crystal & system & functional & remark & thermodynamic transition level ε(+5/+4) relative to the valence band maximum of amorphous InGaZn₄O₇ [eV] & conduction band minimum of amorphous InGaZn₄O₇ minus the (+5/+4) charge transition level [eV] & thermodynamic transition level ε(+5/+4) relative to the valence band maximum of amorphous HfO₂ [eV] & conduction band minimum of amorphous HfO₂ minus the (+5/+4) charge transition level [eV] \\
\hline
nitrogen on the oxygen site near the interface of a-HfO₂ on a-InGaZn₄O₇ & a-HfO₂ side, 1.7 Å from interface 2, site with 3 Hf nearest neighbors & HSE06 & one site in one model; a metastable level; includes a wider rearrangement of the stack; not converged with the cell's size; this method missed its lab check & 2.28 & 0.19 & 2.25 & 3.30 \\